Computed values

Compound; Symmetry; Case; Theory; Remark; Highest phonon wavenumber at q = 0 (without LO–TO splitting) [1/cm]
cubic ZrWNb₂; Fm-3m, cubic; -; MACE-MPA-0 (machine-learned potential); without LO-TO splitting; 189
trigonal Hf₂ZrCN₂; P3m1, trigonal; +3% strain along [11-20], no Poisson relaxation; SevenNet-l3i5 (machine-learned potential); without LO-TO splitting; 531
Cu2RuBr6; R-3; -; rVV10; without LO-TO splitting; 217
rhombohedral BiGaSb₂S₆; R3m, rhombohedral; -; rVV10; without LO-TO splitting; 277
hexagonal CaMgGe; P6₃/mmc, hexagonal; -; r2SCAN; without LO-TO splitting; 307
orthorhombic ordered HgSe₀.₇₅S₀.₂₅; Amm2, orthorhombic; -; r2SCAN; without LO-TO splitting; 234
orthorhombic ordered Cd₀.₂₅Hg₀.₇₅Te; Pmm2, orthorhombic; -; PET-OMat-S (machine-learned potential); without LO-TO splitting; 136
trigonal Ti₅NbN₆; P-3m1, trigonal; -; GFN1-xTB (tight binding); without LO-TO splitting; 468